- GdBiTaV5O18 (space group P1): r²SCAN volume 16 Å³ per atom
- KBaCa3Co8GaGe7 (space group I4mm): r²SCAN+rVV10 volume 19 Å³ per atom
- Bi2TaTi5 (space group P4/mmm): r²SCAN volume 19 Å³ per atom
- Al2Mg2S3Te2 (space group P-3m1): r²SCAN+rVV10 volume 24 Å³ per atom